DFT results

[r2SCAN] Al2Cu2Pd2TiZr [P-4m2], +2.25% uniaxial strain along [001]: density of states within about 0.2 eV of the Fermi level = 0.431 states/eV per atom, energy relative to the unstrained cell = 1.832 meV/atom, uniaxial stress, positive in tension = 1.574 GPa
[LDA] cubic FeBaO3 [Pm-3m], -2.4% uniaxial strain along [111]: density of states within about 0.2 eV of the Fermi level = 0.251 states/eV per atom, spin polarisation near the Fermi level = -26.31 %, largest spin moment on one atom = 2.730 μB
[PBEsol] Rh2Pd3Pt3 [C222]: density of states within about 0.2 eV of the Fermi level = 1.892 states/eV per atom
[rev-vdW-DF2] PtReS4 [C2/m]: density of states within about 0.2 eV of the Fermi level = 0.523 states/eV per atom, shear modulus (Hill average) = 35.86 GPa, Young's modulus (Hill average) = 89.16 GPa, Poisson's ratio (Hill average) = 0.243